First-principles data

Task: estimate the r2SCAN result for KB2NbO6 [R-3].
Answer: density 3.308 g/cm³, mean distance to the nearest neighbour 1.574 Å, lattice constant a 5.072 Å, lattice constant c 16.87 Å and mean distance from the Nb site to its 6 nearest neighbours 1.975 Å

Task: estimate the rVV10 result for Hf2PtSe4Te2 [P3m1].
Answer: density 7.784 g/cm³, mean distance to the nearest neighbour 2.709 Å, lattice constant a 3.874 Å, lattice constant c 18.43 Å and mean distance from the Pt site to its 6 nearest neighbours 2.642 Å

Q: What does r2SCAN give for PbSi2 [P2/m]?
A: The density is 5.597 g/cm³, the mean distance to the nearest neighbour is 2.463 Å, the lattice constant a is 7.296 Å, the lattice constant b is 4.193 Å, the lattice constant c is 10.22 Å and the β of the conventional cell is 91.75 °.

Q: What does r2SCAN give for Pd2ZnAl [Fm-3m]?
A: The density is 9.024 g/cm³, the mean distance to the nearest neighbour is 2.632 Å and the mean distance from Zn to its 12 nearest neighbours is 2.768 Å.

Q: What does r2SCAN give for RhGe2 [Pnnm]?
A: The density is 8.127 g/cm³, the mean distance to the nearest neighbour is 2.485 Å, the lattice constant a is 5.927 Å, the lattice constant b is 5.965 Å, the lattice constant c is 2.869 Å and the mean distance from the Rh site to its 6 nearest neighbours is 2.494 Å.

Q: What does rVV10 give for LiS8 [C2/m]?
A: The density is 2.268 g/cm³, the mean distance to the nearest neighbour is 1.997 Å, the lattice constant a is 10.36 Å, the lattice constant b is 7.759 Å, the lattice constant c is 5.234 Å and the β of the conventional cell is 113.5 °.

Task: estimate the PBEsol result for Au3AlGa2O6 [C2/m].
Answer: density 10.13 g/cm³, mean distance to the nearest neighbour 1.977 Å, lattice constant a 5.136 Å, lattice constant b 8.895 Å, lattice constant c 6.358 Å and β of the conventional cell 105.6 °

Q: What does r2SCAN give for NiRh3Al8 [Pm-3m]?
A: The density is 5.005 g/cm³, the mean distance to the nearest neighbour is 2.475 Å, the lattice constant a is 5.784 Å and the mean distance from the Rh site to its 8 nearest neighbours is 2.520 Å.

Q: What does r2SCAN give for Ga4CN2O [I-42m]?
A: The density is 5.917 g/cm³, the mean distance to the nearest neighbour is 1.952 Å, the lattice constant a is 4.521 Å, the lattice constant c is 9.198 Å and the mean distance from the Ga site to its 4 nearest neighbours is 1.970 Å.

Q: What does r2SCAN give for KLi2SbS4 [I-42m]?
A: The density is 2.619 g/cm³, the mean distance to the nearest neighbour is 2.494 Å, the lattice constant a is 6.724 Å, the lattice constant c is 8.497 Å and the mean distance from S to its 3 nearest neighbours is 2.475 Å.

Task: estimate the r2SCAN result for TiPd5P [P4/mmm].
Answer: density 9.710 g/cm³, mean distance to the nearest neighbour 2.529 Å, lattice constant a 3.921 Å, lattice constant c 6.794 Å and mean distance from the Pd site to its first shell of neighbours 2.636 Å

Q: What does r2SCAN give for Ti5W3 [Cmmm]?
A: The density is 10.15 g/cm³, the mean distance to the nearest neighbour is 2.712 Å, the lattice constant a is 6.660 Å, the lattice constant b is 8.820 Å, the lattice constant c is 4.406 Å and the mean distance from the Ti site to its first shell of neighbours is 2.875 Å.